Calculated properties

zincblende CdS, uniaxially strained by +0.75% along [111] | PET-OMat-S (machine-learned potential) | minimum optical phonon frequency ω_min at the Γ point (imaginary modes negative): 214.8 cm⁻¹
tetragonal Sn7 Zn5 [I4mm] | PET-MAD-S 1.6 (machine-learned potential) | minimum optical phonon frequency ω_min at the Γ point (imaginary modes negative): 14.67 cm⁻¹